Task: estimate the r²SCAN, of the electrons alone, at long wavelengths result for orthorhombic ordered Cs0.2Li0.8Br0.2Cl0.8 (space group Amm2).
Answer: n 1.595 and double refraction 0.012

Task: estimate the DFT (r2SCAN) result for tetragonal MgPt2Be (space group P4/mmm).
Answer: volumetric mass density 13.13 g cm⁻³, energy relative to competing phases 12 meV per atom, cohesive energy of the solid 5.06 eV atom⁻¹ and DOS at the Fermi level 0.21 per eV per atom

Task: estimate the hybrid DFT (HSE06) result for monoclinic Li3BiZn2O6 (space group C2/m).
Answer: formation energy per atom -1.51 eV atom⁻¹

Q: What does perturbation theory (r²SCAN) give for tetragonal ZnBeS2 (space group I-42d) (temperature: 300, bands: hse06, carriers: holes, doping: 19)?
A: The clamped-ion permittivity ε∞ used for AMSET transport calculations is 5.2.

Task: estimate the DFT (r2SCAN) result for rhombohedral Rh3In2S2 (space group R-3m).
Answer: minimum over directions of the r2SCAN phonon-limited resistivity ρ at 300 K 54.11 μΩ-cm

Q: What does AMSET (r²SCAN's bands fitted to HSE06's, with spin-orbit coupling) give for monoclinic K2In2SnO6 (space group C2/m)?
A: The hole mobility at 300 K (AMSET) is 3 cm²/(V s), the Seebeck coefficient calculated with AMSET at 300 K and a hole concentration of 10¹⁹ cm⁻³ is 496 uV/K, the p-type conductivity at p = 10¹⁹ cm⁻³ and 300 K (AMSET) is 3 S/cm, the AMSET hole mobility along the second-best axis at 300 K is 2 cm²/(V s), the hole mobility at p = 10¹⁹ cm⁻³ and 300 K (AMSET) is 2 cm²/(V s) and the 1/τ_POP (holes, pure crystal, 300 K) is 176.6 per ps.

Q: What does DFT (r2SCAN) give for trigonal Cu2ZnGa (space group P-3m1)?
A: The net magnetic moment μ is 0.00 μB per atom.

Q: What does DFT (PBEsol) give for tetragonal LiScIn2 (space group P4/mmm) (remark: the magnetic order is undecided)?
A: The largest atomic magnetic moment is 0.19 μ_B, the saturation magnetization is 0.04 T, the abs(P(EF)) is 11 % and the energy of the lowest non-ferromagnetic order relative to the ferromagnetic state is 3 meV per magnetic atom.

Q: What does hybrid DFT (HSE06) give for monoclinic CuGaBr2Cl2 (space group C2)?
A: The theoretical E_gap is 3.60 eV.

Q: What does r²SCAN, of the electrons alone, at long wavelengths give for KNa2CuO2 (space group I4mm)?
A: The n is 1.775 and the double refraction is 0.018.

Q: What does DFT (PBEsol) give for monoclinic Ru3Rh3Ge8 (space group C2)?
A: The net magnetic moment μ is 0.00 μB per atom.

Task: estimate the DFT (r2SCAN) result for cubic Li2PtCd (space group F-43m).
Answer: V/N 15.8 A^3/atom